Computed values

compound & space group & theory & remark & enthalpy of mixing ΔH_mix from the I4/mcm end members Zr2Ni and Zr2Fe [meV/atom] \\
\hline
Zr4FeNi & I422 & AM05 & doubtful: it includes the strain energy of another functional's geometry & 17.32 \\